TlCrMo2O8 in Pnma | r2SCAN+U | field gradient Vzz (Tl) -4.66 ×10²¹ V/m² | field gradient's asymmetry (Tl) 0.14 | field gradient Vzz (Cr) -0.57 ×10²¹ V/m² | field gradient's asymmetry (Cr) 0.94 | quadrupole coupling size (Cr) 2.08 MHz | highest NQR line (Cr) 1.18 MHz
Zn₂GeS₄ in #121 | r2SCAN | field gradient Vzz (Zn) 0.66 ×10²¹ V/m² | field gradient's asymmetry (Zn) 0.00 | quadrupole coupling size (Zn) 1.96 MHz | highest NQR line (Zn) 0.587 MHz | field gradient Vzz (Ge) 0.17 ×10²¹ V/m² | field gradient's asymmetry (Ge) 0.00
UO₂I in #63 | r2SCAN+rVV10 | field gradient Vzz (I) -23.7 ×10²¹ V/m² | field gradient's asymmetry (I) 0.12 | quadrupole coupling size (I) 394 MHz | highest NQR line (I) 118 MHz
Co2NiSb6 in P-31m | r2SCAN | field gradient Vzz (Co) 1.31 ×10²¹ V/m² | field gradient's asymmetry (Co) 0.00 | quadrupole coupling size (Co) 13.3 MHz | highest NQR line (Co) 2.84 MHz | field gradient Vzz (Ni) -2.42 ×10²¹ V/m² | field gradient's asymmetry (Ni) 0.00
KCrUO₆(NO₃) in #14 | r2SCAN | field gradient Vzz (K) 1.49 ×10²¹ V/m² | field gradient's asymmetry (K) 0.32 | quadrupole coupling size (K) 2.18 MHz | highest NQR line (K) 1.11 MHz | field gradient Vzz (Cr) -1.15 ×10²¹ V/m² | field gradient's asymmetry (Cr) 0.98
Mg₁₄CrVO₁₆ in #47 | r2SCAN+U | field gradient Vzz (Cr) 10.4 ×10²¹ V/m² | field gradient's asymmetry (Cr) 0.92 | quadrupole coupling size (Cr) 37.8 MHz | highest NQR line (Cr) 21.4 MHz | field gradient Vzz (V) -2.61 ×10²¹ V/m² | field gradient's asymmetry (V) 0.70
Cs₅NbS₄F₂ in #38 | r2SCAN+rVV10 | field gradient Vzz (Nb) 1.63 ×10²¹ V/m² | field gradient's asymmetry (Nb) 0.58 | quadrupole coupling size (Nb) 12.6 MHz | highest NQR line (Nb) 2.04 MHz | field gradient Vzz (F) -0.22 ×10²¹ V/m² | field gradient's asymmetry (F) 0.96
Sr₂Ni₃ZnAs₄ in #115 | r2SCAN | field gradient Vzz (Sr) -1.41 ×10²¹ V/m² | field gradient's asymmetry (Sr) 0.95 | quadrupole coupling size (Sr) 10.4 MHz | highest NQR line (Sr) 1.60 MHz | field gradient Vzz (Zn) -0.07 ×10²¹ V/m² | field gradient's asymmetry (Zn) 0.00
ZrAl2Si in I4/mmm | r2SCAN | field gradient Vzz (Zr) -3.77 ×10²¹ V/m² | field gradient's asymmetry (Zr) 0.00 | quadrupole coupling size (Zr) 16.1 MHz | highest NQR line (Zr) 4.82 MHz | field gradient Vzz (Al) 0.27 ×10²¹ V/m² | field gradient's asymmetry (Al) 0.00
C₁₀H₈Cl₂N₂S₂Sn in #15 | r2SCAN+rVV10 | field gradient Vzz (S) 17.9 ×10²¹ V/m² | field gradient's asymmetry (S) 0.72 | quadrupole coupling size (S) 30.0 MHz | highest NQR line (S) 16.3 MHz | field gradient Vzz (Cl) 17.5 ×10²¹ V/m² | field gradient's asymmetry (Cl) 0.02
ScIrSn2 in Cmcm | r2SCAN | field gradient Vzz (Sc) 4.46 ×10²¹ V/m² | field gradient's asymmetry (Sc) 0.87 | quadrupole coupling size (Sc) 23.7 MHz | highest NQR line (Sc) 4.67 MHz | field gradient Vzz (Sn) 12.6 ×10²¹ V/m² | field gradient's asymmetry (Sn) 0.22
Hf₅ZrN₅ in #12 | r2SCAN | field gradient Vzz (Zr) -2.00 ×10²¹ V/m² | field gradient's asymmetry (Zr) 0.10 | quadrupole coupling size (Zr) 8.51 MHz | highest NQR line (Zr) 2.55 MHz